First-principles data

the gas-phase reaction Ge(NH2)(NMe2)3 → Ge(NMe2)3 + NH2 was studied in a collision-limit estimate on r2SCAN-D4//PBE0-D3(BJ) (remark: not checked against measurements), where its upper-bound log10 k(p→∞) at 200 °C, with k in s⁻¹ equals -16.4, its upper-bound log10 k(p→∞) at 300 °C, with k in s⁻¹ equals -10.3 and its upper-bound log10 k(p→∞) at 400 °C, with k in s⁻¹ equals -6.0.
Within HSE06 hybrid DFT, La on Hf's site next to a vacancy of O in monoclinic HfO2 [P21/c] (charge -2, spin 1/2, on the O site with 3 Hf at a mean 2.08 Å, about C1 symmetry, nucleus: O with 4 Hf at 2.14 to 2.23 Å, 2.2 Å from the atom with the most spin) is found to have a principal component of A(¹⁷O) with the smallest absolute value of 2.09 MHz, a ¹⁷O HFC principal value Aii (second largest in magnitude) of 3.44 MHz, a principal component of A(¹⁷O) with the largest absolute value of -10.2 MHz and a core contribution to the ¹⁷O Fermi contact term of 2.19 MHz.